Computed values

According to harmonic transition-state theory on optB88-vdW//rev-vdW-DF2, SiH<sub>2</sub>F* → SiHF* + H* on the Si-terminated tetragonal WSi<sub>2</sub>(112) surface (remark: the same calculation in rev-vdW-DF2 missed its lab check on barriers) has a log10 of the forward rate constant in s⁻¹ at 200 °C of 6.3, a log10 of the forward rate constant in s⁻¹ at 300 °C of 7.2 and a log10 of the forward rate constant in s⁻¹ at 400 °C of 7.9.

At the harmonic transition-state theory on optB88-vdW//rev-vdW-DF2 level, the reaction CCCHCHCC* → CCHCHCC* + C* on Mo(111) (remark: the same calculation in rev-vdW-DF2 missed its lab check on barriers) shows a log10 of the forward rate constant in s⁻¹ at 200 °C of 1.6, a log10 of the forward rate constant in s⁻¹ at 300 °C of 3.6, a log10 of the forward rate constant in s⁻¹ at 400 °C of 5.0 and a lg(k<sub>rev</sub>/s⁻¹) at 300 °C, site-normalised, unit coverages of 8.7.